We ran r2SCAN on SrAu₂ZnIn (I4̄m2, #119) and found that its σ_abs/V for a small spherical nanoparticle in water at λ = 400–700 nm is 28 μm²/μm³ and its σ_abs/V for a small spherical nanoparticle in water at λ = 700–1350 nm is 4.6 μm²/μm³.
We ran r2SCAN on Sr₂Zn₅Al₃ (P4̄m2, #115) and found that its σ_abs/V for a small spherical nanoparticle in water at λ = 400–700 nm is 16 μm²/μm³ and its σ_abs/V for a small spherical nanoparticle in water at λ = 700–1350 nm is 5.4 μm²/μm³.
We ran r2SCAN on Ca₅LaPd₆ (Cmmm, #65) and found that its σ_abs/V for a small spherical nanoparticle in water at λ = 400–700 nm is 32 μm²/μm³ and its σ_abs/V for a small spherical nanoparticle in water at λ = 700–1350 nm is 4.8 μm²/μm³.
We ran r2SCAN+U on infinite-layer LaNiO₂ and found that its σ_abs/V for a small spherical nanoparticle in water at λ = 400–700 nm is 7.9 μm²/μm³ and its σ_abs/V for a small spherical nanoparticle in water at λ = 700–1350 nm is 6.7 μm²/μm³.
We ran r2SCAN on La₃Ga₈ (Immm, #71) and found that its σ_abs/V for a small spherical nanoparticle in water at λ = 400–700 nm is 13 μm²/μm³ and its σ_abs/V for a small spherical nanoparticle in water at λ = 700–1350 nm is 4.1 μm²/μm³.
We ran r2SCAN on ordered AcMg₀.₇₅Cd₀.₂₅ (P4/mmm, #123) and found that its σ_abs/V for a small spherical nanoparticle in water at λ = 400–700 nm is 16 μm²/μm³ and its σ_abs/V for a small spherical nanoparticle in water at λ = 700–1350 nm is 4.2 μm²/μm³.
When Mg2Cu6Al5 (Pm-3) is calculated with r2SCAN, the σ_abs/V for a small spherical nanoparticle in water at λ = 400–700 nm is 9.6 μm²/μm³ and the σ_abs/V for a small spherical nanoparticle in water at λ = 700–1350 nm is 4.2 μm²/μm³.
When Ru₂AuAl₃ (Cmmm, #65) is calculated with r2SCAN, the σ_abs/V for a small spherical nanoparticle in water at λ = 400–700 nm is 16 μm²/μm³ and the σ_abs/V for a small spherical nanoparticle in water at λ = 700–1350 nm is 5.6 μm²/μm³.
We ran r2SCAN on ordered CaPt₂Ga₁.₅Al₀.₅ (P4̄m2, #115) and found that its σ_abs/V for a small spherical nanoparticle in water at λ = 400–700 nm is 28 μm²/μm³ and its σ_abs/V for a small spherical nanoparticle in water at λ = 700–1350 nm is 4.1 μm²/μm³.
When ZrTi3Sb4 (R3) is calculated with r2SCAN, the σ_abs/V for a small spherical nanoparticle in water at λ = 400–700 nm is 12 μm²/μm³ and the σ_abs/V for a small spherical nanoparticle in water at λ = 700–1350 nm is 5.0 μm²/μm³.
When Ba₂NiBiN (P4/mmm, #123) is calculated with r2SCAN+rVV10, the σ_abs/V for a small spherical nanoparticle in water at λ = 400–700 nm is 19 μm²/μm³ and the σ_abs/V for a small spherical nanoparticle in water at λ = 700–1350 nm is 4.0 μm²/μm³.
We ran r2SCAN on CaPtAl9 (P63/mmc) and found that its σ_abs/V for a small spherical nanoparticle in water at λ = 400–700 nm is 8.4 μm²/μm³ and its σ_abs/V for a small spherical nanoparticle in water at λ = 700–1350 nm is 3.1 μm²/μm³.
We ran r2SCAN on Sc₃Ga₄Al₂ (C2/m, #12) and found that its σ_abs/V for a small spherical nanoparticle in water at λ = 400–700 nm is 12 μm²/μm³ and its σ_abs/V for a small spherical nanoparticle in water at λ = 700–1350 nm is 4.4 μm²/μm³.
We ran r2SCAN on Mn₄AuS₈ (F4̄3m, #216) and found that its σ_abs/V for a small spherical nanoparticle in water at λ = 400–700 nm is 15 μm²/μm³ and its σ_abs/V for a small spherical nanoparticle in water at λ = 700–1350 nm is 6.3 μm²/μm³.
When Y5Ni6 (Cmmm) is calculated with r2SCAN, the σ_abs/V for a small spherical nanoparticle in water at λ = 400–700 nm is 16 μm²/μm³ and the σ_abs/V for a small spherical nanoparticle in water at λ = 700–1350 nm is 4.8 μm²/μm³.
We ran r2SCAN on V₄AlC₂S (P6̄m2, #187) and found that its σ_abs/V for a small spherical nanoparticle in water at λ = 400–700 nm is 14 μm²/μm³ and its σ_abs/V for a small spherical nanoparticle in water at λ = 700–1350 nm is 5.6 μm²/μm³.
We ran r2SCAN on LaPd₆Sn (P4/mmm, #123) and found that its σ_abs/V for a small spherical nanoparticle in water at λ = 400–700 nm is 14 μm²/μm³ and its σ_abs/V for a small spherical nanoparticle in water at λ = 700–1350 nm is 3.4 μm²/μm³.
We ran r2SCAN on BaAg₃Cd₂ (P6/mmm, #191) and found that its σ_abs/V for a small spherical nanoparticle in water at λ = 400–700 nm is 31 μm²/μm³ and its σ_abs/V for a small spherical nanoparticle in water at λ = 700–1350 nm is 3.1 μm²/μm³.
When MnPdAu2 (P4/mmm) is calculated with r2SCAN, the σ_abs/V for a small spherical nanoparticle in water at λ = 400–700 nm is 15 μm²/μm³ and the σ_abs/V for a small spherical nanoparticle in water at λ = 700–1350 nm is 4.4 μm²/μm³.
We ran r2SCAN on YNi₂Si (Pnma, #62) and found that its σ_abs/V for a small spherical nanoparticle in water at λ = 400–700 nm is 19 μm²/μm³ and its σ_abs/V for a small spherical nanoparticle in water at λ = 700–1350 nm is 4.0 μm²/μm³.
When CuPdO2 (Pmmm) is calculated with r2SCAN+U, the σ_abs/V for a small spherical nanoparticle in water at λ = 400–700 nm is 17 μm²/μm³ and the σ_abs/V for a small spherical nanoparticle in water at λ = 700–1350 nm is 2.7 μm²/μm³.
When ZrAu2Zn (Fm-3m) is calculated with r2SCAN, the σ_abs/V for a small spherical nanoparticle in water at λ = 400–700 nm is 17 μm²/μm³ and the σ_abs/V for a small spherical nanoparticle in water at λ = 700–1350 nm is 6.5 μm²/μm³.
We ran r2SCAN on SrPt2Zn2 (I4/mmm) and found that its σ_abs/V for a small spherical nanoparticle in water at λ = 400–700 nm is 22 μm²/μm³ and its σ_abs/V for a small spherical nanoparticle in water at λ = 700–1350 nm is 5.2 μm²/μm³.
We ran r2SCAN on MoZn₃ (Cmmm, #65) and found that its σ_abs/V for a small spherical nanoparticle in water at λ = 400–700 nm is 12 μm²/μm³ and its σ_abs/V for a small spherical nanoparticle in water at λ = 700–1350 nm is 4.6 μm²/μm³.